Simulation summary

With vdW-DF-C09, we obtain for Cl substituting for N (site 3 of 3) in Ti4Nb2CN5 (C2/m) (1 in 15) a density of states within about 0.4 eV of the Fermi level of 0.414 states/eV per atom.